{"compound": "Fe7Co", "space_group": "C2/m", "system": "-1.5% strain applied along the [001] axis", "method": "MACE-MPA-0 (machine-learned potential)", "E_strained − E_unstrained [meV atom⁻¹]": 2.814, "uniaxial tensile stress (negative in compression) [GPa]": -5.122}
{"compound": "ordered SrHf0.5Ti0.5O3", "space_group": "P4/mmm", "system": "+3% biaxial strain parallel to (001)", "method": "PBE", "E_strained − E_unstrained [meV atom⁻¹]": 24.30, "average in-plane stress (σxx + σyy)/2 (tensile > 0) [GPa]": 9.418}